Q: What does BEEF-vdW give for PbSnS2 (P4/mmm)?
A: The volume per atom is 26.8 Å^3/atom.

Task: estimate the MVS result for TiAl₂BaO₆ (R3) (R3 configuration, 67% heteroatomic pairs).
Answer: calculated energy gap 3.94 eV

Task: estimate the SevenNet-0 (machine-learned potential) result for Zr₅HfN₆ (P6̄2m).
Answer: G_Hill 66.40 GPa, Hill-averaged Young's modulus 178.8 GPa, elastic modulus C11 274.0 GPa, elastic modulus C12 154.0 GPa, elastic modulus C13 129.2 GPa and elastic modulus C33 391.1 GPa

Q: What does DFT (LDA) give for Al₆Co₅Pt (Cmmm)?
A: The magnetic moment is 0.05 μB per atom.

Q: What does DFT-PBEsol give for Co4Ru5 (I4/mmm) (-1% uniaxial strain along [110])?
A: The volume per atom is 11.9 Å^3/atom.

Task: estimate the EAM (force field) result for CoAg5 (P4/mmm).
Answer: elastic modulus C44 52.63 GPa, Poisson's ratio (Voigt–Reuss–Hill average) 0.351, vL (polycrystal) 3.978 km s⁻¹, transverse sound velocity vt of the polycrystalline aggregate 1.906 km s⁻¹ and θD from the mean sound velocity 252.5 K

Q: What does PET-OMAD-S (machine-learned potential) give for Ti4Pd4Cu4Ga2AlIn (I-42m)?
A: The elastic modulus C44 is 77.65 GPa and the Poisson's ratio (Voigt–Reuss–Hill average) is 0.372.

Q: What does GFN1-xTB (tight binding) give for Ga4AlP5 (I-4m2)?
A: The G_Hill is 38.73 GPa, the Hill-averaged Young's modulus is 97.83 GPa, the elastic modulus C11 is 127.6 GPa, the elastic modulus C12 is 28.30 GPa, the elastic modulus C13 is 50.89 GPa and the elastic modulus C33 is 103.5 GPa.

Task: estimate the DFT (r2SCAN) result for AlSiO₃ (P3̄1m) (-1% axial strain in the [11̄00] direction).
Answer: orientationally averaged effective hole mass (harmonic average) 0.852 m0, strain energy Es 1.151 meV atom⁻¹ and uniaxial stress (+ tensile, − compressive) -3.448 GPa

Task: estimate the hybrid DFT (HSE06) result for CoMo₅Ti₂ (Pmmm) (+1% axial strain in the [100] direction).
Answer: magnetic moment 0.15 μB per atom

Task: estimate the DFT (r2SCAN) result for ordered Cs₀.₅Rb₀.₅MgSb₀.₇₅As₀.₂₅ (I4mm) (using the Cs₂K₂Mg₄Sb₃As cell parameters).
Answer: orientationally averaged effective hole mass (harmonic average) 0.557 m0, G_Hill 13.10 GPa, Hill-averaged Young's modulus 32.96 GPa, elastic modulus C11 55.82 GPa and elastic modulus C12 7.50 GPa

Task: estimate the PET-OMat-S (machine-learned potential) result for Pd₃MnHf₄ (P4/mmm) (remark: without LO-TO splitting).
Answer: highest optical phonon frequency at Γ 217 1/cm

Task: estimate the OFR2 result for RuCoTi₂Si₂ (R3m).
Answer: density of states within about 0.2 eV of the Fermi energy 0.664 states/eV per atom

Q: What does DFT (r2SCAN) give for BiAlKH (P3m1)?
A: The E_form is -0.36 eV per atom.

Task: estimate the DFT (r2SCAN) result for Au2Ga2C3 (R3m) (on the lattice of Au2Al2C3).
Answer: density of states within about 0.2 eV of the Fermi energy 0.349 states/eV per atom

Task: estimate the rev-vdW-DF2 result for AlZnRhIr (P4₂/mmc) (remark: doubtful: it includes the strain energy of another functional's geometry).
Answer: ΔE vs. F4̄3m order 13.58 meV atom⁻¹

Task: estimate the hybrid DFT (HSE06) result for In₂Au₃PdCa₂ (P3m1).
Answer: calculated energy gap 0.00 eV

Task: estimate the r2SCAN+D3(BJ) result for C16H24B2P2 (P-1) (at 1 GPa).
Answer: calculated energy gap 4.13 eV

Q: What does EAM (force field) give for Zr2Co2Cu (C2/c) (remark: doubtful: it relaxed to a cell whose proportions differ from the given one's by over 8%)?
A: The bulk modulus K is 137 GPa.

Q: What does DFT-PBEsol give for Ni7Ag2 (P-62m)?
A: The E_form is 0.27 eV per atom.

Task: estimate the PET-MAD-S 1.6 (machine-learned potential) result for CuRu₂Ti₃ (P4/mmm) (remark: without LO-TO splitting).
Answer: highest optical phonon frequency at Γ 280 1/cm

Q: What does PBEsol+D3(BJ) give for AlIn₂N₂As (P3m1) (remark: doubtful: it includes the strain energy of another functional's geometry)?
A: The E_form is -0.17 eV per atom.

Q: What does optB88-vdW give for HgCl₂ (R3̄m)?
A: The calculated energy gap is 2.07 eV.
When HgCl2 (Pnma) is measured, the band gap is 4.4 eV.

Task: estimate the DFT (r2SCAN) result for ordered PbGe₀.₂₅Si₁.₇₅ (P3m1) (pressure: 4 GPa).
Answer: calculated energy gap 0.00 eV